DFT results

crystal; space group; system; functional; result
HfPdSi; Pnma, no. 62; ε_biax = -1.5% in the (001) plane; DFT-r2SCAN; "longest distance from Pd to its first shell of neighbours 3.107 Å; strain normal to the (001) plane 1.117 %"
La₂NiPdZn; Imm2, no. 44; -; DFT-r2SCAN; longest distance from Pd to its first shell of neighbours 3.117 Å